bcc Fe, (110)-oriented surface, 17.7 Å thick film
functional: PBE
net magnetization: 2.23 Bohr magnetons per atom

CeMn2Ge2 [I4/mmm], (100) surface, 7.9 Å film
functional: PBEsol
remark: doubtful
net magnetization: 0.76 Bohr magnetons per atom

NaCl-type GdN, (001)-oriented surface, 7.3 Å thick film
functional: LDA
net magnetization: 3.50 Bohr magnetons per atom

manganese platinum sulfide MnPtS4 [P2/m], 2D sheet, 2-layer slab
functional: rev-vdW-DF2
net magnetization: 0.50 Bohr magnetons per atom

L10 NiPt, (110)-oriented surface, 9.5 Å thick film
functional: PBEsol
net magnetization: 0.52 Bohr magnetons per atom

barium manganese germanide BaMnGe [P4/nmm]
functional: PBE
remark: doubtful: this method may have relaxed the cell to another structure than the given one
net magnetization: 0.76 Bohr magnetons per atom

Mn3Pd3SiGe2 [P-62m]
functional: LDA
net magnetization: 1.02 Bohr magnetons per atom

Fe2STe [P21/m]
functional: WC
remark: doubtful
net magnetization: 0.23 Bohr magnetons per atom

chromium tantalum oxide CrTaO4 [I41md], (110)-oriented surface, 4.6 Å thick film
functional: r2SCAN
net magnetization: 0.50 Bohr magnetons per atom

Pt2Ni intermetallic, (0001)-cut slab, film thickness ~13 Å, {111}-oriented with respect to the parent cubic axes, Rh in place of the outermost Pt
functional: PBEsol
remark: doubtful
net magnetization: 0.66 Bohr magnetons per atom

Mn4Co2CuAuAl8 [Fmmm]
functional: PBE
net magnetization: 0.54 Bohr magnetons per atom

L11 NiCu
functional: PBEsol
remark: doubtful
net magnetization: 0.09 Bohr magnetons per atom